Simulation summary

DFT-r2SCAN run on a-InGaZnO (In:Ga:Zn = 1:3:2), O atom (bonded to 2 Ga and 1 Zn; 2.15 Å from the defect) at interstitial H (charge +1; as a hydroxyl; nearest metals Ga at 2.4 Å, In at 2.6 Å, Ga at 2.7 Å, Zn at 2.9 Å and Ga at 3.2 Å) (remark: such values missed their lab check; a learned potential made the glass) finished: quadrupole coupling C_Q of ¹⁷O = 5.42 MHz, field-gradient asymmetry η = 0.52
HSE06 on r2SCAN geometries run on a-InGaZnO (In:Ga:Zn = 2:1:2), O atom (bonded to 2 In, 1 Ga and 1 Zn; to 3 In and 1 Ga without the defect; 3.30 Å from the defect) at an O vacancy with one H 3.2 Å away (charge -1; as H on metal; the missing O was bonded to 1 In, 1 Ga and 2 Zn; the metals nearest to the vacant site are Ga at 1.5 Å, In at 1.9 Å, Zn at 2.2 Å, In at 3.0 Å and In at 3.6 Å) (remark: such values missed their lab check; a learned potential made the glass; metals trap two of the electrons, and in HSE06 such forms are almost never as stable as charge +1) finished: quadrupole coupling C_Q of ¹⁷O = 3.93 MHz
LAK on r2SCAN geometries run on amorphous Ga-Zn-O with Ga:Zn = 1:1, O atom (bonded to 1 Ga and 3 Zn; 3.90 Å from the defect) at interstitial H (charge -1; as H on metal; nearest metals Ga at 1.6 Å, Zn at 2.2 Å, Ga at 2.5 Å, Zn at 2.9 Å and Zn at 3.0 Å) (remark: such values missed their lab check; a learned potential made the glass; usually not the lowest form at this charge) finished: quadrupole coupling C_Q of ¹⁷O = 2.34 MHz
DFT-r2SCAN run on a-InGaZnO (In:Ga:Zn = 4:1:1), O atom (bonded to 1 In and 2 Zn; 3.06 Å from the defect) at interstitial H (charge -1; as H on metal; nearest metals Ga at 1.6 Å, Zn at 1.8 Å, In at 2.5 Å, Zn at 2.7 Å and Ga at 3.1 Å) (remark: such values missed their lab check; a learned potential made the glass; usually not the lowest form at this charge; includes a lasting rearrangement of the glass) finished: quadrupole coupling C_Q of ¹⁷O = 5.02 MHz, field-gradient asymmetry η = 0.28
HSE06 on r2SCAN geometries run on amorphous In-Ga-Zn oxide (In:Ga:Zn = 2:1:1), O atom (bonded to 2 In, 1 Ga and 1 Zn; 3.39 Å from the defect) at an O vacancy with one H 2.3 Å away (charge -1; as H on metal; the missing O was bonded to 1 In and 2 Ga; the metals nearest to the vacant site are Ga at 1.7 Å, In at 1.7 Å, Ga at 2.2 Å, Zn at 3.2 Å and In at 3.2 Å) (remark: such values missed their lab check; a learned potential made the glass; it may ionize in a larger cell; metals trap two of the electrons, and in HSE06 such forms are almost never as stable as charge +1) finished: quadrupole coupling C_Q of ¹⁷O = -1.94 MHz
DFT-r2SCAN run on a-InGaZnO (In:Ga:Zn = 1:4:1), O atom (bonded to 1 In and 2 Ga; 3.05 Å from the defect) at interstitial H (charge -1; as a hydroxyl; nearest metals Zn at 2.4 Å, Ga at 2.5 Å, Zn at 2.6 Å, Ga at 2.6 Å and In at 3.1 Å) (remark: such values missed their lab check; a learned potential made the glass; metals trap two of the electrons, and in HSE06 such forms are almost never as stable as charge +1; includes a lasting rearrangement of the glass) finished: quadrupole coupling C_Q of ¹⁷O = 5.30 MHz, field-gradient asymmetry η = 0.12
HSE06 on r2SCAN geometries run on amorphous In-Ga-Zn oxide (In:Ga:Zn = 5:1:3), O atom (bonded to 1 In and 3 Zn; to 1 In and 2 Zn without the defect; 2.19 Å from the defect) at an O vacancy (charge +2; the missing O was bonded to 2 In and 2 Zn; nearest metals In at 2.1 Å, Zn at 2.4 Å, In at 2.6 Å, Zn at 2.8 Å and Zn at 2.8 Å) (remark: such values missed their lab check; a learned potential made the glass; includes a lasting rearrangement of the glass) finished: quadrupole coupling C_Q of ¹⁷O = -0.96 MHz
DFT-r2SCAN run on amorphous In-Ga-O with In:Ga = 1:5, O atom (bonded to 1 In and 2 Ga; 2.55 Å from the defect) at an O vacancy with one H 2.2 Å away (charge -1; as H on metal; the missing O was bonded to 3 Ga; the metals nearest to the vacant site are Ga at 1.5 Å, Ga at 1.6 Å, Ga at 2.2 Å, In at 3.2 Å and Ga at 3.4 Å) (remark: such values missed their lab check; a learned potential made the glass; metals trap two of the electrons, and in HSE06 such forms are almost never as stable as charge +1) finished: quadrupole coupling C_Q of ¹⁷O = 4.81 MHz, field-gradient asymmetry η = 0.06
HSE06 on r2SCAN geometries run on a-InGaZnO (In:Ga:Zn = 10:1:1), O atom (bonded to 2 In and 1 Ga; 2.99 Å from the defect) at interstitial H (charge -1; as a hydroxyl; nearest metals In at 2.4 Å, In at 2.5 Å, In at 2.7 Å, In at 2.9 Å and Ga at 3.2 Å) (remark: such values missed their lab check; a learned potential made the glass; it may ionize in a larger cell; metals trap two of the electrons, and in HSE06 such forms are almost never as stable as charge +1; includes a lasting rearrangement of the glass) finished: quadrupole coupling C_Q of ¹⁷O = 5.16 MHz
LAK on r2SCAN geometries run on amorphous In-Ga oxide (In:Ga = 2:1), O atom (bonded to 3 In and 1 Ga; 3.28 Å from the defect) at an O vacancy with one H 2.6 Å away (charge -1; as H on metal; the missing O was bonded to 2 In and 1 Ga; the metals nearest to the vacant site are In at 1.4 Å, In at 1.9 Å, Ga at 2.2 Å, In at 3.4 Å and In at 3.4 Å) (remark: such values missed their lab check; a learned potential made the glass; metals trap two of the electrons, and in HSE06 such forms are almost never as stable as charge +1) finished: quadrupole coupling C_Q of ¹⁷O = 2.39 MHz
LAK on r2SCAN geometries run on Ga2O3 with an amorphous structure, O atom (bonded to 4 Ga; to 3 Ga without the defect; 2.88 Å from the defect) at an O vacancy holding two H (charge +2; as one H on metal and a hydroxyl; the missing O was bonded to 3 Ga; nearest metals Ga at 1.8 Å, Ga at 1.8 Å, Ga at 2.3 Å, Ga at 2.9 Å and Ga at 3.3 Å) (remark: such values missed their lab check; a learned potential made the glass) finished: quadrupole coupling C_Q of ¹⁷O = -3.16 MHz
r2SCAN with semicore states run on amorphous Ga-Zn oxide (Ga:Zn = 2:1), O atom (bonded to 3 Ga at 1.87 to 1.92 Å) (the higher in coupling of 2 such), defect-free, quenched sample 7 (remark: such values missed their lab check; a learned potential made the glass) finished: quadrupole coupling C_Q of ¹⁷O = 5.95 MHz
DFT-r2SCAN run on amorphous In-Zn-O with In:Zn = 1:2, O atom (bonded to 4 Zn; 3.26 Å from the defect) at an O vacancy (charge +2; the missing O was bonded to 1 In and 3 Zn; nearest metals Zn at 2.3 Å, In at 2.4 Å, Zn at 2.8 Å, Zn at 2.9 Å and Zn at 3.0 Å) (remark: such values missed their lab check; a learned potential made the glass) finished: quadrupole coupling C_Q of ¹⁷O = 2.94 MHz, field-gradient asymmetry η = 0.70
HSE06 on r2SCAN geometries run on amorphous Ga-Zn-O with Ga:Zn = 1:5, O atom (bonded to 1 Ga and 2 Zn; 2.79 Å from the defect) at an O vacancy (charge 0; the missing O was bonded to 4 Zn; nearest metals Zn at 1.5 Å, Zn at 1.8 Å, Zn at 1.9 Å, Zn at 2.5 Å and Zn at 3.3 Å) (remark: such values missed their lab check; a learned potential made the glass) finished: quadrupole coupling C_Q of ¹⁷O = 5.84 MHz
LAK on r2SCAN geometries run on amorphous In-Ga-O with In:Ga = 3:1, O atom (bonded to 3 In and 1 Ga at 1.84 to 2.52 Å), defect-free, quenched sample 5 (remark: such values missed their lab check; a learned potential made the glass; the sign means little, as η is near 1) finished: quadrupole coupling C_Q of ¹⁷O = -3.31 MHz
DFT-r2SCAN run on amorphous In-Ga-O with In:Ga = 1:1, O atom (bonded to 2 In and 1 Ga; 3.77 Å from the defect) at interstitial H (charge +1; as a hydroxyl; nearest metals Ga at 2.4 Å, Ga at 2.7 Å, In at 2.8 Å, In at 2.8 Å and In at 2.8 Å) (remark: such values missed their lab check; a learned potential made the glass) finished: quadrupole coupling C_Q of ¹⁷O = 4.78 MHz, field-gradient asymmetry η = 0.28
HSE06 on r2SCAN geometries run on a-InGaZnO (In:Ga:Zn = 5:1:6), O atom (bonded to 1 Ga and 3 Zn; 3.63 Å from the defect) at interstitial H (charge -1; as H on metal; nearest metals Zn at 1.6 Å, Zn at 1.7 Å, In at 3.1 Å, In at 3.4 Å and Zn at 3.4 Å) (remark: such values missed their lab check; a learned potential made the glass; usually not the lowest form at this charge; includes a lasting rearrangement of the glass) finished: quadrupole coupling C_Q of ¹⁷O = -2.88 MHz
DFT-r2SCAN run on amorphous In-Zn-O with In:Zn = 2:1, O atom (bonded to 2 In and 1 Zn; 2.61 Å from the defect) at interstitial H (charge -1; as H on metal; nearest metals Zn at 1.7 Å, In at 2.0 Å, Zn at 2.5 Å, In at 3.1 Å and In at 3.3 Å) (remark: such values missed their lab check; a learned potential made the glass; usually not the lowest form at this charge; includes a lasting rearrangement of the glass; the sign means little, as η is near 1) finished: quadrupole coupling C_Q of ¹⁷O = 3.06 MHz, field-gradient asymmetry η = 0.92
HSE06 on r2SCAN geometries run on amorphous In-Zn-O with In:Zn = 1:3, O atom (bonded to 4 Zn; 3.01 Å from the defect) at an O vacancy holding one H (charge +1; as H on metal; the missing O was bonded to 1 In and 3 Zn; nearest metals Zn at 1.8 Å, In at 2.1 Å, Zn at 2.5 Å, Zn at 2.6 Å and Zn at 2.9 Å) (remark: such values missed their lab check; a learned potential made the glass) finished: quadrupole coupling C_Q of ¹⁷O = -1.81 MHz
DFT-r2SCAN run on a-InGaZnO (In:Ga:Zn = 3:2:1), O atom (bonded to 1 In and 2 Ga; 3.16 Å from the defect) at an O vacancy (charge +2; the missing O was bonded to 1 In and 2 Ga; nearest metals In at 2.2 Å, Ga at 2.4 Å, Ga at 3.2 Å, In at 3.7 Å and Ga at 3.8 Å) (remark: such values missed their lab check; a learned potential made the glass) finished: quadrupole coupling C_Q of ¹⁷O = 3.79 MHz, field-gradient asymmetry η = 0.45
DFT-r2SCAN run on a-InGaZnO (In:Ga:Zn = 2:1:3), O atom (bonded to 2 In and 2 Zn; 3.43 Å from the defect) at an O vacancy holding one H (charge +1; as H on metal; the missing O was bonded to 3 In; nearest metals In at 2.1 Å, In at 2.2 Å, In at 2.6 Å, Ga at 2.7 Å and Ga at 3.2 Å) (remark: such values missed their lab check; a learned potential made the glass) finished: quadrupole coupling C_Q of ¹⁷O = 1.82 MHz, field-gradient asymmetry η = 0.55
DFT-r2SCAN run on amorphous In-Zn-O with In:Zn = 5:1, O atom (bonded to 3 In and 1 Zn; 3.33 Å from the defect) at an O vacancy holding two H (charge 0; as two H on metals; the missing O was bonded to 3 In; nearest metals In at 1.8 Å, In at 2.2 Å, In at 2.3 Å, In at 3.1 Å and In at 3.3 Å) (remark: such values missed their lab check; a learned potential made the glass; includes a lasting rearrangement of the glass) finished: quadrupole coupling C_Q of ¹⁷O = 2.24 MHz, field-gradient asymmetry η = 0.49
HSE06 on r2SCAN geometries run on a-InGaZnO (In:Ga:Zn = 1:3:6), O atom (bonded to 2 Ga and 1 Zn; 2.87 Å from the defect) (the lower in coupling of 2 such) at an O vacancy holding one H (charge +1; as H on metal; the missing O was bonded to 1 Ga and 3 Zn; nearest metals Ga at 1.8 Å, Zn at 2.0 Å, Zn at 2.3 Å, Zn at 2.8 Å and Ga at 3.4 Å) (remark: such values missed their lab check; a learned potential made the glass) finished: quadrupole coupling C_Q of ¹⁷O = 5.07 MHz
HSE06 on r2SCAN geometries run on amorphous InGaZnO4 (cooled at 3 K/ps), O atom (of a hydroxyl; neighbours Ga at 1.95 Å (which has 5 O), In at 2.12 Å (6 O); H at 0.982 Å; 0.98 Å from the defect) at interstitial H (charge +1; as a hydroxyl; nearest metals Ga at 2.3 Å, Ga at 2.6 Å, In at 2.8 Å, Zn at 2.9 Å and In at 3.0 Å) (remark: such values missed their lab check; a learned potential made the glass; includes a lasting rearrangement of the glass; the sign means little, as η is near 1) finished: quadrupole coupling C_Q of ¹⁷O = 5.75 MHz, field-gradient asymmetry η = 0.93
HSE06 on r2SCAN geometries run on In2O3 with an amorphous structure, O atom (bonded to 4 In; 2.51 Å from the defect) at interstitial H (charge -1; as H on metal; nearest metals In at 1.9 Å, In at 2.0 Å, In at 2.8 Å, In at 3.3 Å and In at 3.6 Å) (remark: such values missed their lab check; a learned potential made the glass; usually not the lowest form at this charge) finished: quadrupole coupling C_Q of ¹⁷O = 3.01 MHz
DFT-r2SCAN run on a-InGaZnO (In:Ga:Zn = 2:3:1), O atom (bonded to 3 In and 1 Zn; to 2 In and 1 Zn without the defect; 3.15 Å from the defect) at interstitial H (charge -1; as H on metal; nearest metals In at 2.0 Å, In at 2.0 Å, Ga at 2.6 Å, Zn at 3.2 Å and In at 3.3 Å) (remark: such values missed their lab check; a learned potential made the glass; usually not the lowest form at this charge) finished: quadrupole coupling C_Q of ¹⁷O = 2.77 MHz, field-gradient asymmetry η = 0.54
r2SCAN with semicore states run on amorphous Ga-Zn-O with Ga:Zn = 5:1, O atom (bonded to 3 Ga at 1.85 to 1.97 Å), defect-free, quenched sample 4 (remark: such values missed their lab check; a learned potential made the glass) finished: quadrupole coupling C_Q of ¹⁷O = 3.46 MHz
DFT-r2SCAN run on amorphous In-Ga-O with In:Ga = 1:2, O atom (bonded to 1 In and 2 Ga; 3.99 Å from the defect) at an O vacancy (charge +2; the missing O was bonded to 3 Ga; nearest metals Ga at 1.9 Å, Ga at 2.1 Å, Ga at 2.4 Å, Ga at 3.1 Å and In at 3.3 Å) (remark: such values missed their lab check; a learned potential made the glass) finished: quadrupole coupling C_Q of ¹⁷O = 4.87 MHz, field-gradient asymmetry η = 0.41